First-principles data

Hf₃NbCN₃ (Amm2), (001) biaxial strain, ε = -1% | r2SCAN | density of states within about 0.2 eV of the Fermi level 0.282 states/eV per atom | energy relative to the unstrained cell 5.049 meV/atom | mean in-plane stress, positive in tension -7.099 GPa
Ge₃Se₂S (Amm2), under biaxial strain of +1.6% in the (001) plane, other dimensions fixed | rev-vdW-DF2 | density of states within about 0.2 eV of the Fermi level 0.064 states/eV per atom | energy relative to the unstrained cell 2.253 meV/atom | mean in-plane stress, positive in tension 1.097 GPa
Nb₃Si₂ (P4/mbm), (110) biaxial strain, ε = -2% | r2SCAN | density of states within about 0.2 eV of the Fermi level 0.642 states/eV per atom | energy relative to the unstrained cell 16.80 meV/atom | mean in-plane stress, positive in tension -8.417 GPa
europium disilicide (I4₁/amd) | r2SCAN | density of states within about 0.2 eV of the Fermi level 0.482 states/eV per atom | spin polarisation near the Fermi level 51.57 % | largest spin moment on one atom 6.721 μB
WCoFe₆ (Fmmm) | LDA | density of states within about 0.2 eV of the Fermi level 1.474 states/eV per atom | largest spin moment on one atom 0.000 μB
Nb₅Mo₃ (P4/mmm) | LDA (remark: doubtful: the k-mesh, or the interpolation on it, may be too coarse) | density of states within about 0.2 eV of the Fermi level 0.750 states/eV per atom
ScPt5Sb (P4/mmm), +3.6% uniaxial strain along [100], other dimensions held | HSE06 | density of states within about 0.2 eV of the Fermi level 0.100 states/eV per atom | energy relative to the unstrained cell 17.78 meV/atom | uniaxial stress, positive in tension 8.956 GPa
Ta₈In (I4/mmm) | PBEsol | density of states within about 0.2 eV of the Fermi level 0.960 states/eV per atom
MgCd3Se3Te (Pmm2) | HSE06 | density of states within about 0.2 eV of the Fermi level 0.034 states/eV per atom
D022 NbPd₃ (I4/mmm), 4 GPa | mBEEF | density of states within about 0.2 eV of the Fermi level 0.424 states/eV per atom | mean Fermi velocity 4.865 10⁵ m/s
Pd₅NiGe₄ (Pm) | LDA | density of states within about 0.2 eV of the Fermi level 0.204 states/eV per atom
HgZn₃S₃Te (R3m), keeping the PbZn₃S₃Te lattice | LDA | density of states within about 0.2 eV of the Fermi level 0.204 states/eV per atom
Fe₃Ni (P6₃/mmc), 8 GPa | MS0 | density of states within about 0.2 eV of the Fermi level 1.031 states/eV per atom | spin polarisation near the Fermi level -58.23 % | largest spin moment on one atom 2.534 μB
CoFe (R-3m) | PBEsol (remark: doubtful) | density of states within about 0.2 eV of the Fermi level 1.380 states/eV per atom | spin polarisation near the Fermi level -19.55 %
Zr₂PdCu (P4/mmm), -1% strain applied along the [110] axis | PBEsol | density of states within about 0.2 eV of the Fermi level 1.078 states/eV per atom | mean Fermi velocity 3.314 10⁵ m/s | energy relative to the unstrained cell 0.378 meV/atom | uniaxial stress, positive in tension -0.825 GPa
NbMo₅ (P-3m1) | AM05 | density of states within about 0.2 eV of the Fermi level 0.522 states/eV per atom
Ta₃CrAl₂C₂ (P3m1), (0001) biaxial strain, ε = +2% | HISS | density of states within about 0.2 eV of the Fermi level 0.226 states/eV per atom | energy relative to the unstrained cell 8.585 meV/atom | mean in-plane stress, positive in tension 4.514 GPa
Ag₃Zn (Fm-3m) | AM05 | density of states within about 0.2 eV of the Fermi level 0.276 states/eV per atom | mean Fermi velocity 13.55 10⁵ m/s
UAsTe (P4/nmm) | PBEsol+SOC | density of states within about 0.2 eV of the Fermi level 1.887 states/eV per atom | largest spin moment on one atom 1.725 μB | largest orbital moment on one atom, in size 2.674 μB [expt.: UAsTe (I4/mmm): ordered moment = 1.29 μB (for U, neutron diffraction)]
CrV₂Te₄ (Cm) | PBEsol | density of states within about 0.2 eV of the Fermi level 0.671 states/eV per atom | spin polarisation near the Fermi level 11.81 % | largest spin moment on one atom 2.722 μB
Ta₂V₃W (R-3m), (11-20) biaxial strain, ε = -2% | HSE06 | density of states within about 0.2 eV of the Fermi level 0.253 states/eV per atom | energy relative to the unstrained cell 15.71 meV/atom | mean in-plane stress, positive in tension -8.405 GPa
Ta₂WS₄Se₂ (P3m1) | rVV10 | density of states within about 0.2 eV of the Fermi level 0.629 states/eV per atom
LaN₂ (Fm-3m) | HSE06 | density of states within about 0.2 eV of the Fermi level 1.085 states/eV per atom | mean Fermi velocity 3.954 10⁵ m/s
CaRh₂Sn₇ (I4/mmm) | r2SCAN | density of states within about 0.2 eV of the Fermi level 0.400 states/eV per atom